Calculations on the reaction Ru(tmm)(CO)3 → Ru(tmm)(CO)2* + CO (Ru(tmm)(CO)3 = tricarbonyl(trimethylenemethane)ruthenium) at a full inhibitor layer of (dimethylamino)trimethylsilane (bound by SiMe3(NMe2) + H* → SiC3H9* + C2H7N; 3.1 per nm²), less one molecule per cell, on hydroxylated (1̄11) surface of monoclinic HfO₂ with terminal and bridging OH coverages of 2.3 and 2.3 nm⁻², respectively (1.31 nm² supercell, gas pressure 10 Pa) with transition-state theory on r2SCAN+rVV10 (remark: not checked against measurements; the reference layer relaxed to a lower form; with estimated vibrations) yield a log10 of the net rate per site in s⁻¹ at 150 °C, for this reaction in the absence of competing ones of -23.6, a log10 of the net rate per site in s⁻¹ at 250 °C, for this reaction in the absence of competing ones of -19.2 and a log10 of the net rate per site in s⁻¹ at 350 °C, for this reaction in the absence of competing ones of -16.3.

Calculations on the reaction Co(C5H5)* + H2 → CoH* + CpH on amorphous SiO2 with 4.1 OH per nm², carrying the product of O-H* + CoCp2 → O-Co(C5H5)* + CpH (1.45 nm² cell, gas at 10 Pa) with transition-state theory on ωB97M-V//r2SCAN+rVV10 (remark: not checked against measurements; one patch of a glass that a learned potential made; the precursor's own reaction is doubtful; the slab has a lower form) yield an E_a,des of the gaseous product at 250 °C (Arrhenius) of 1.09 eV and a log10(k_des/s⁻¹) of the gaseous product at 250 °C of 8.1.

With HSE06-D3(BJ)//r2SCAN+rVV10, we obtain for tetrakis(dimethylamido)hafnium adsorbed on OH-terminated hexagonal La₂O₃(0001) at a coverage of 10.0 OH nm⁻² (in-plane cell area 1.20 nm²) (remark: not checked against measurements; includes a rearrangement of the surface; the slab has a lower form; the surface has many forms, and lower ones may exist) an E_ads of the molecule (negative = bound) of -2.25 eV.

With r2SCAN+rVV10, we obtain for the reaction RuCp2 → Ru(C5H5)* + C5H5* (opening one of the surface's Si-N bonds; RuCp2 = bis(cyclopentadienyl)ruthenium) on amorphous Si₃N₄ with 4.3 × 10¹⁴ F/cm² and 4.3 × 10¹⁴ NH/cm² (in-plane cell area 1.16 nm²) (remark: its edge-sharing tetrahedra may be unusually reactive; one patch of a glass that a learned potential made; the slab has a lower form) a Ru–N bond length of the newly formed bond in the product of 1.95 angstrom and a C–Si bond length of the newly formed bond in the product of 1.90 angstrom.

With transition-state theory on optB88-vdW//r2SCAN+rVV10, we obtain for the reaction [C2H5S]* + Ru(EtCp)2 → EtCp* + [C2H5S]Ru(EtCp) (Ru(EtCp)2 = bis(ethylcyclopentadienyl)ruthenium) at a full inhibitor layer of diethyl sulfide (bound by Et2S → C2H5S* + C2H5*; 2.2 per nm²) on pristine (100) surface of TiN (1.78 nm² supercell, gas pressure 10 Pa) (remark: not checked against measurements; the separated products may be too high; with estimated vibrations) an E_a,des of the gaseous product at 250 °C (Arrhenius) of 2.01 eV and a log10(k_des/s⁻¹) of the gaseous product at 250 °C of -2.0.

Calculations on the reaction Hf(MeCp)2Me(OMe) → Hf(MeCp)2(OMe)* + Me* (with one of the surface's OH pulled off it and onto the Hf in the product's settled form, so that the unit has no bond to the surface; Hf(MeCp)2Me(OMe) = methoxo(methyl)bis(methylcyclopentadienyl)hafnium) on amorphous InGaZnO₄ surface with an OH density of 6.9 nm⁻² (1.16 nm² supercell, gas pressure 10 Pa) with transition-state theory on r2SCAN+rVV10 (remark: this method missed its lab check on sticking probabilities; a product has no bond to the surface, and might desorb; one patch of a glass that a learned potential made; the product can fall back, so it assumes a further step that takes 1 s; the slab has a lower form; with estimated vibrations) yield a log10 of the net rate per site in s⁻¹ at 150 °C, for this reaction in the absence of competing ones of 4.1, a log10 of the net rate per site in s⁻¹ at 250 °C, for this reaction in the absence of competing ones of 3.3, a log10 of the net rate per site in s⁻¹ at 350 °C, for this reaction in the absence of competing ones of 0.7 and a log10 of the net rate per site in s⁻¹ at 450 °C, for this reaction in the absence of competing ones of -2.0.

With RPBE//r2SCAN+rVV10, we obtain for the reaction Ru(dmbd)(CO)3 → Ru(dmbd)(CO)2* + CO* (Ru(dmbd)(CO)3 = tricarbonyl(2,3-dimethylbutadiene)ruthenium) on distorted bare cubic TaN(100) surface (in-plane cell area 1.54 nm²) (remark: r2SCAN+rVV10 missed its lab check on barriers; a lower path may exist; a structure isn't fully relaxed; an unconfirmed saddle; includes a rearrangement of the surface; its electronic state is in doubt; the adsorbed molecule has a nearly broken bond; the ideal slab's distortion is peculiar to this cell) an energy barrier with respect to the adsorbed state of 0.80 eV.

Calculations on the reaction Hf(NMe2)4 → C8H23HfN4* + H* (by C-H scission; Hf(NMe2)4 = tetrakis(dimethylamido)hafnium) at a full inhibitor layer of imidazole (bound by imidazole → C3H3N2* + ½ H2; 6.1 per nm²) on clean (110) surface of tungsten (1.48 nm² supercell, gas pressure 10 Pa) with transition-state theory on optB88-vdW//r2SCAN+rVV10 (remark: not checked against measurements; from a constrained structure, not a true saddle; the final products' energy is unknown; the inhibitors move aside, over an unknown barrier; with estimated vibrations) yield a log10 of the net rate per site in s⁻¹ at 150 °C, for this reaction in the absence of competing ones of -33.8, a log10 of the net rate per site in s⁻¹ at 250 °C, for this reaction in the absence of competing ones of -28.7 and a log10 of the net rate per site in s⁻¹ at 350 °C, for this reaction in the absence of competing ones of -25.1.

With HSE06-D3(BJ)//r2SCAN+rVV10, we obtain for the reaction [C5H4N]H* + Ru(EtCp)2 → [C5H4N]Ru(EtCp)* + EtCpH (Ru(EtCp)2 = bis(ethylcyclopentadienyl)ruthenium) at a full inhibitor layer of pyridine (bound by pyridine → C5H4N* + H*; 2.0 per nm²), less one molecule per cell, on amorphous MoO₃ with 4.1 × 10¹⁴ OH/cm² (model of Mo native oxide) (in-plane cell area 1.46 nm²) (remark: not checked against measurements; a structure isn't fully relaxed; from a constrained structure, not a true saddle; one patch of a glass that a learned potential made) a saddle-point energy relative to the isolated reactants of 2.57 eV and an energy barrier with respect to the adsorbed state of 3.55 eV.

With rev-vdW-DF2//r2SCAN+rVV10, we obtain for the reaction Ru(cymene)(chd·H)* + H2 → Ru(chd·H)(H2)* + cymene (with the co-reactant's H-H bond parted) on AlN(0001), with NH2 on three in four of the top Al atoms and NH3 on the rest, carrying the product of N-H* + Ru(cymene)(chd) → N-Ru(cymene)(chd·H)* (in-plane cell area 1.00 nm²) (remark: not checked against measurements; the polar slab has an unscreened field; the precursor's own reaction is doubtful; the reference surface relaxed to a lower form) a reaction energy to the adsorbed products, relative to the separated reactants of -1.04 eV, a reaction energy to the fully separated products, referenced to the separated reactants of -0.40 eV and an energy required to desorb the gaseous product of 0.63 eV.

With rev-vdW-DF2//r2SCAN+rVV10, we obtain for the reaction C4H9S* → C4H9* + S* at a full inhibitor layer of butanethiol (bound by BuSH + OH* → C4H9S* + H2O; 3.8 per nm²) on disordered RuO₂ adlayer on Ru(0001) with surface OH coverage of 3.8 per nm² (model of native RuOx on Ru) (in-plane cell area 1.57 nm²) (remark: r2SCAN+rVV10 missed its lab check on layers' densities and losses; its electronic state is in doubt; one patch of a glass that a learned potential made) an activation barrier of 1.44 eV.

Calculations on the reaction MoO2Cl2 → MoO2Cl2* (between the inhibitors) at a full inhibitor layer of butanethiol (bound by BuSH → C4H9S* + ½ H2; 6.5 per nm²), less one molecule per cell, on pristine (110) surface of NiAl (in-plane cell area 0.92 nm²) with r2SCAN+rVV10 (remark: not checked against measurements; the adsorbed precursor is ionized, so this holds only at about one per cell; the reference layer relaxed to a lower form; the top may be a constrained point on the way into the layer) yield an energy barrier with respect to the adsorbed state of 0.82 eV.